Computed values

clean Al(111), ordered monolayer of the alkyne C20H38 (R-C≡CH → RCC* + ½ H2, R = octadecyl), packing density 4.15 molecules/nm², 2 per supercell by r²SCAN+rVV10 on rev-vdW-DF2 geometries (remark: not checked against measurements) => φ (uncoated substrate) 4.15 eV
clean Ir(111), ordered monolayer of the carboxylic acid C7HF5O2 (R-COOH → RCOO* + ½ H2, R = pentafluorophenyl), packing density 3.93 molecules/nm², 2 per supercell by BEEF-vdW on rev-vdW-DF2 geometries (remark: not checked against measurements) => φ (uncoated substrate) 5.71 eV